DFT results

Q: What does ωB97M-V//r²SCAN+rVV10 give for the ligand transfer F* + Al(CH3)3 → CH3* + AlF(CH3)2, which hands CH3 to the added Al atom (originally bonded to 5 F; already with 2 CH3 in place of as many F) on α-AlF3(01-12) + 1 AlF3 (1.92 nm² cell) (remark: r2SCAN+rVV10 missed its lab check on barriers; a lower path may exist; other bonds change too; the saddle may be that of another motion)?
A: The activation barrier relative to the adsorbed state is 1.84 eV, the ETS − E_separated reactants is -0.10 eV and the ETS − E_products(ads) is 1.02 eV.

Q: What does r²SCAN+rVV10 give for the band of the antisymmetric deformation of CH3 bonded to three Mo (the higher in wavenumber of 2 such; one mode per cell) at the reacting site after the step Pt(MeCp)Me3 → Pt(MeCp)Me2* + Me* on bare Mo(110) surface (1.1 nm² cell) (remark: such values missed their lab check in r2SCAN+rVV10; other bonds also changed, which the equation doesn't show; the product may have lower forms)?
A: The harmonic frequency is 1387 1/cm and the harmonic vibrational frequency upon H-to-D isotopic substitution is 1002 1/cm.

Q: What does r2SCAN give for an O atom (bonded to 4 Zn; 2.59 Å from the defect) at an O vacancy holding two H (charge 0; as two H on metals; the missing O was bonded to 4 Zn; nearest metals Zn at 1.6 Å, Zn at 2.1 Å, Zn at 2.1 Å, Zn at 2.7 Å and Zn at 3.5 Å) in amorphous Ga-Zn oxide (Ga:Zn = 1:5) (remark: not checked against measurements; a learned potential made the glass; includes a lasting rearrangement of the glass; with the core hole its sign may differ)?
A: The initial-state ΔBE(O 1s) vs. the O mean in the defect-free film is 0.06 eV and the change in the atom's initial-state O 1s binding energy on introducing the defect is -0.07 eV.

Task: estimate the r2SCAN result for an O atom (bonded to 3 In and 1 Zn; to 2 In and 1 Zn without the defect; 3.97 Å from the defect) at interstitial H (charge -1; as a hydroxyl; nearest metals In at 2.4 Å, Zn at 2.5 Å, Zn at 2.5 Å, In at 2.6 Å and Zn at 3.4 Å) in amorphous In-Zn oxide (In:Zn = 1:2) (remark: not checked against measurements; a learned potential made the glass; it may ionize in a larger cell; metals trap two of the electrons, and in HSE06 such forms are almost never as stable as charge +1; without the cell's charged background, about 0.2 eV higher per unit of positive charge; with the core hole its sign may differ).
Answer: initial-state ΔBE(O 1s) vs. the O mean in the defect-free film 0.50 eV and change in the atom's initial-state O 1s binding energy on introducing the defect 0.29 eV

Q: What does HSE06 give for Si on Ga's site next to interstitial H in zinc-blende GaP [F-43m] (charge +1, spin 1/2, about C3v symmetry, nucleus: P with 1 H at 1.62 Å and 3 Ga at 2.34 Å, with the most spin) (remark: this charge is never the stable one; the isotropic part lacks core polarization)?
A: The isotropic ³¹P hyperfine coupling constant is 317 MHz and the anisotropic part of the ³¹P hyperfine tensor, (A∥ − a_iso)/2 is 160 MHz.

Task: estimate the r²SCAN on HSE06 geometries result for the N-N pair (N_{i}–N_{i}) in 2H-aluminium nitride (charge +1, spin 1/2, about C1 symmetry, nucleus: N with 2 N at 1.34 to 1.40 Å and 2 Al at 1.81 to 2.28 Å, part of the defect and with the most spin) (remark: in a test radical the isotropic part was over 25% off the all-electron value).
Answer: isotropic ¹⁴N hfcc 29.5 MHz and ¹⁴N anisotropic hyperfine constant b (A∥ = a + 2b) 25.9 MHz

Q: What does HSE06 give for Bi on S's site in Zn4SeS3 [P-43m] (an ordered alloy) (remark: spin-orbit coupling matters here, and is left out; the host's gap may be too narrow; not checked against measurements)?
A: The transition level ε(+2/+1) measured from the VBM is 0.40 eV, the transition level ε(+2/+1) measured down from the CBM is 2.63 eV, the transition level ε(+1/0) measured from the VBM is 1.11 eV, the transition level ε(+1/0) measured down from the CBM is 1.92 eV, the transition level ε(0/−1) measured from the VBM is 1.63 eV and the transition level ε(0/−1) measured down from the CBM is 1.40 eV.

Q: What does r2SCAN give for an interstitial Ar atom (Ar_{i}) in elemental tantalum [Im-3m] (most stable site, Ar next to 6 Ta)?
A: The QTAIM atomic charge q(Ar) is -0.71 e and the volume of the Ar atom's Bader basin is 13.4 Å^3.